DFT results

HgFe intermetallic [P4/mmm], at the lattice parameters of PtFe | DFT (PBEsol) | magnetic moment: 0.0 μB/atom
RuCo7 intermetallic [P-6m2] | hybrid DFT (HSE06) (remark: doubtful: the run may have ended in a false, metastable or unconverged electronic or spin state) | magnetic moment: 2.0 μB/atom
LiZrCoSi (lithium zirconium cobalt silicide) [P4/nmm] | DFT (PBEsol) | magnetic moment: 0.1 μB/atom
NpSi3 (neptunium silicide) [P4/mmm], biaxial ε_∥ = +1.6%, (001) plane | PBEsol+SOC | magnetic moment: 0.0 μB/atom
Pt4Co4Si3Ge [Pm] | N12 | magnetic moment: 0.2 μB/atom
KMnCl3 [Pm-3m] | SCAN | magnetic moment: 0.0 μB/atom
rhodochrosite (MnCO3) [R-3c], -1% uniaxial strain along [0001] | DFT (LDA) | magnetic moment: 0.0 μB/atom
CuMnO2 (copper manganese oxide) [P-1], biaxial ε_∥ = -1%, (001) plane | SCAN | magnetic moment: 0.0 μB/atom
PtV2Ge4 (platinum vanadium germanide) [R-3m], at the lattice parameters of PtNi2Ge4 | DFT (PBEsol) | magnetic moment: 0.5 μB/atom
Ti3Se4 (titanium selenide) [C2/m], at a pressure of 2 GPa | TM (remark: doubtful) | magnetic moment: 0.1 μB/atom
NaRuBiSbO6 [R3], biaxial ε_∥ = +2.4%, (0001) plane | DFT (PBEsol) | magnetic moment: 0.1 μB/atom
VMo3S7Se [P3m1], on the lattice of VSn3S7Se | TM | magnetic moment: 0.4 μB/atom